Simulation summary

* Pb2ZnSnSe4 in P2/m: PET-OMAD-S (machine-learned potential) bulk modulus B 54 GPa
* rhombohedral K₂InBiI₆ in R3: DFT-PBEsol bulk modulus B 14 GPa
* Ca2Ga3Si in Cm: PET-OMAD-S (machine-learned potential) bulk modulus B 54 GPa
* hexagonal Mo₄AlGeC₂ in P6̄m2: PET-MAD-S 1.6 (machine-learned potential) bulk modulus B 171 GPa
* tetragonal FeCo₂AlC in P4/mmm: DFT-PBEsol bulk modulus B 255 GPa
* tetragonal Rb₂AuI in P4/mmm: DFT-PBEsol bulk modulus B 14 GPa
* Ti2CuAs4 in P-4m2: MACE-MPA-0 (machine-learned potential) bulk modulus B 103 GPa
* orthorhombic BaMgAg₂Zn in Imm2: DFT-PBEsol bulk modulus B 47 GPa